Computed values

We ran DFT-r2SCAN on interstitial Cu in CaGd4O7 in P-1 and found that its binding energy of a single interstitial Cu atom is -3.75 eV, its change in cell volume induced by one extra copper atom is 8.8 Å³ and its net spin moment change of the simulation cell after inserting one copper atom is 1 μ_B. We ran r2SCAN+rVV10 on Cu in an interstitial position (Cu_i) in ordered ZnTe0.25Se0.75 in No. 160 and found that its binding energy of a single interstitial Cu atom is -2.54 eV, its change in cell volume induced by one extra copper atom is 18.1 Å³ and its net spin moment change of the simulation cell after inserting one copper atom is 0.00 μ_B. When interstitial Cu in TiTa2C2 in C2/c is calculated with DFT-r2SCAN, the binding energy of a single interstitial Cu atom is -2.29 eV, the change in cell volume induced by one extra copper atom is 12.6 Å³ and the net spin moment change of the simulation cell after inserting one copper atom is 0.00 μ_B. We ran DFT-r2SCAN on Cu in an interstitial position (Cu_i) in o-hafnium(IV) oxide in No. 29 and found that its binding energy of a single interstitial Cu atom is -5.47 eV, its change in cell volume induced by one extra copper atom is 9.8 Å³ and its net spin moment change of the simulation cell after inserting one copper atom is 1 μ_B.